Computed values

ordered NaIn$_{0.5}$Ga$_{0.5}$Se$_2$ in I$\bar{4}$, tetragonal (external pressure of 0.5 GPa) was studied in DFT (PBEsol), where its calculated direct band gap equals 1.545 eV.

Within r2SCAN0, Li$_2$TlGaTe$_4$ in I$\bar{4}$, tetragonal (-2% [001] uniaxial strain) is found to have a calculated direct band gap of 2.532 eV.

Within HSE06 hybrid DFT, Li3VSe2Te2 in Cmm2 is found to have a calculated direct band gap of 2.286 eV.

Within GLLB-SC, NaAgYInI$_6$ in R3, rhombohedral (+1% biaxial strain parallel to (0001)) is found to have a calculated direct band gap of 3.936 eV.

ordered Mg$_{0.75}$Zn$_{0.25}$O in P$\bar{6}$m2, hexagonal was studied in CAM-B3LYP, where its calculated direct band gap equals 7.669 eV.

zinc blende cadmium(II) oxide (external pressure of 3 GPa) was studied in TPSSh, where its calculated direct band gap equals 0.475 eV. In experiments on CdO (Fm-3m) at ambient pressure, the smallest direct gap is 2.3 eV (approximate).

Within r2SCAN meta-GGA, Li$_3$YAs$_2$ in P$\bar{3}$m1, trigonal (with the lattice vectors of Li$_3$YP$_2$) is found to have a calculated direct band gap of 1.403 eV.

Sn$_2$ZrS$_3$Se$_3$ in P3m1, trigonal (external pressure of 2 GPa) was studied in sX-LDA, where its calculated direct band gap equals 1.315 eV.

MgNa$_2$SiSe$_4$ in I$\bar{4}$2m, tetragonal (with the lattice vectors of MgAg$_2$SiSe$_4$) was studied in HISS+SOC, where its calculated direct band gap equals 3.556 eV.

Within DD-RSH-CAM, bismuthinite (bismuth(III) sulfide) in Pnma, orthorhombic (shear strain of +2.4% between the [010] and [100] directions) is found to have a calculated direct band gap of 2.159 eV. When Bi2S3 (Pnma) is measured, the smallest direct gap is 1.7 eV (electrodeposited film).

Within GW (G₀W₀@HSE06), Ba2CdB2O6 in C2/m (+2% uniaxial strain along [010]) is found to have a calculated direct band gap of 5.910 eV.

Within r2SCAN meta-GGA, NaAgCdSnO$_4$ in I$\bar{4}$, tetragonal is found to have a calculated direct band gap of 0.674 eV.